First-principles data

Calculations on wurtsalt ZnZrN₂ with MS-B86bl yield a calculated width of the largest electronic gap close to EF of 2.357 eV and a calculated energy gap between occupied and unoccupied states of 2.357 eV.

Calculations on a (101̄0) slab of MgHfSn₂ (R3̄m, no. 166) (film 8.6 angstroms in thickness) with r2SCAN+SOC yield a vacuum work function of 3.83 eV.

Calculations on a (110) slab of Ti₄Fe₅Ga (P4/mmm, no. 123) (film 4.1 angstroms in thickness) with r²SCAN (remark: doubtful) yield a near-Fermi-level density of states (DOS, window half-width ≈ 0.2 eV) of 0.835 states/eV per atom, a spin polarization near the Fermi level of -37.65 % and a highest spin magnetic moment among all atomic sites of 2.489 μ_B.

With HSE, we obtain for a neutral silver-on-hafnium antisite (Ag(Hf)) in HfPd₂Ag (P4/mmm, no. 123) (32-atom supercell, referenced to the pure elements) (remark: doubtful: it includes the strain energy of another functional's geometry) a defect formation enthalpy ΔHf of 1.49 eV.

Calculations on a (100) slab of ordered Na₀.₈Li₀.₂I (Immm, no. 71) (film 4.4 angstroms in thickness) with HSE yield a surface energy of 0.15 J/m².

Calculations on iron on the tungsten site (Fe(W)) in WTi₂VC₄ (R3̄m, no. 166) (1 out of 4) with AM05 yield a near-Fermi-level density of states (DOS, window half-width ≈ 0.4 eV) of 0.398 states/eV per atom.

Calculations on N substituting for S in a sheet of Ga2SeS (1 in 8) with r²SCAN yield a total spin moment ms of the cell of 1 μ_B and a highest spin magnetic moment among all atomic sites of 0.413 μ_B.

With HSE, we obtain for a neutral tellurium-on-mercury antisite (Te(Hg)) (next to 4 S) in Cd₃Hg₂S₄Te (Imm2, no. 44) (30-atom supercell, referenced to the pure elements) (remark: doubtful: it includes the strain energy of another functional's geometry) a defect formation enthalpy ΔHf of 2.52 eV.

Calculations on Ca₅Ge₃H (Fmmm, no. 69) with r²SCAN yield a unit-cell edge length a of 10.92 Å, a unit-cell edge length b of 10.92 Å and a c-axis length of 14.43 Å.

With GGA-PBEsol, we obtain for cobalt on the copper site (Co(Cu)) (next to 1 Cu and 11 Pd) in Pd₈Cu₃ (C2/m, no. 12) (1 out of 9) a near-Fermi-level density of states (DOS, window half-width ≈ 0.4 eV) of 1.253 states/eV per atom, a spin polarization near the Fermi level of -13.36 %, a total spin moment ms of the cell of 5.347 μ_B and a highest spin magnetic moment among all atomic sites of 2.165 μ_B.

With r2SCAN+rVV10, we obtain for a (010) slab of YCuO₃ (Pbcm, no. 57) (film 18.2 angstroms in thickness) a surface energy of 1.39 J/m².

Calculations on the (010) surface of CuBSSe (Cc) (3.6 Å film) with HSE yield an EA of 3.54 eV.

Calculations on ScIn₂AlN₄ (P3m1, no. 156) with WC yield a calculated width of the largest electronic gap close to EF of 0.912 eV and a calculated energy gap between occupied and unoccupied states of 0.912 eV.

Calculations on HfZrN2 (P321) with AM05 (remark: doubtful: it includes the strain energy of another functional's geometry) yield an energy relative to the composition-weighted average of ZrN and HfN in their P6̄2m forms of 2.509 meV atom⁻¹.

With HSE, we obtain for a (110) slab of ordered Zr₀.₈Ti₀.₂N (I4/m, no. 87) (film 20.1 angstroms in thickness) a near-Fermi-level density of states (DOS, window half-width ≈ 0.2 eV) of 0.343 states/eV per atom.

With TM, we obtain for Sc3SiSe2 (C2/c) a near-Fermi-level density of states (DOS, window half-width ≈ 0.4 eV) of 0.337 states/eV per atom.